First-principles data

Co (space group No. 194), ledge along [-12-10] on the (10-10)-oriented surface, unreconstructed, terrace ending in a close pair of planes, one layer high, from the vicinal (30-31) surface with terraces 11.9 Å wide, lowest-energy edge termination in PBEsol, whose least coordinated atom is Co with 8 neighbours by LDA on rescaled PBEsol geometries (remark: the same calculation in r2SCAN+rVV10 missed its lab check) -> step formation energy per period 334 meV, step formation energy per length 137.5 meV/Å